Simulation summary

Crystal; Symmetry; Theory; Formation enthalpy [eV/atom]
C20H24N2O14Rb2; #2; r2SCAN+rVV10; -0.67
YAm2O6; #71; r2SCAN; -3.16
Na3Ni2CoO6; #12; r2SCAN+U; -1.38
Ca2Pd3PtSb4; P-4m2; r2SCAN; -0.75
ZrOsGe; P-62m; r2SCAN; -0.69
Sc2CPo; #194; r2SCAN; -0.83
InZrBr5; C2/c; r2SCAN+rVV10; -1.28
Na3Rh2VSe6; #12; r2SCAN; -0.93